Computed values

With r2SCAN meta-GGA, we obtain for an O atom (bonded to 2 In and 1 Zn; to 2 In and 2 Zn without the defect; 3.18 Å from the defect) at an O vacancy (charge +2; the missing O was bonded to 2 In and 1 Zn; nearest metals Zn at 2.0 Å, In at 2.0 Å, In at 2.6 Å, Ga at 3.1 Å and Ga at 3.2 Å) in a-InGaZnO<sub>4</sub> cooled at a rate of 270 × 10¹² K/s (remark: not checked against measurements; a learned potential made the glass; without the cell's charged background, about 0.2 eV higher per unit of positive charge; with the core hole its sign may differ) an initial-state O 1s binding-energy shift (relative to its element's mean in the defect-free film) of -0.53 eV and an initial-state O 1s binding-energy shift (relative to the same atom without the defect) of -0.27 eV.